First-principles data

Calculations on the band of the antisymmetric deformation of CH3 bonded to Si (6 modes per cell) at the reacting site before the step O-SiMe3* + SiH2Cl2 → O-SiH2Cl* + SiMe3Cl (earlier: SiMe3(NMe2) binds at O-H and loses NMe2 as HNMe2) on (101) surface of α-cristobalite SiO$_2$ with 4.9 Q³ silanols/nm² (1.6 nm² cell) with r2SCAN+rVV10 (remark: such values missed their lab check in r2SCAN+rVV10) yield a harmonic freq. (intensity-weighted avg.) of 1455 1/cm and a harmonic frequency with H replaced by D of 1049 1/cm.